r2SCAN+rVV10 with HSE06 band edges gives Al2O3(100) [C2/m] on a SrTiO3(100) [Pm-3m] substrate a valence band lineup (Al2O3 measured from SrTiO3) of -0.26 eV and a conduction band lineup (Al2O3 measured from SrTiO3) of 3.04 eV.